DFT results

r2SCAN on r2SCAN+rVV10 geometries predicts that a surface Mo atom (bonded to H and 10 Mo, and to Si of the adsorbate; level with the adsorbate-free surface's top heavy atom; one of 2 alike) beside intact adsorbed SiH2(NMe2)2 on bare Mo(110) (coverage 0.89 per nm²) has a Q_Bader of Mo (ground state) of 0.12 e and a final-state partial charge on Mo from Bader analysis, including the charge of the core hole of -0.36 e.